First-principles data

With DFT-LDA, we obtain for SbTaS4 [Cm] (at 3 GPa) a volume of 19.4 Å³/atom.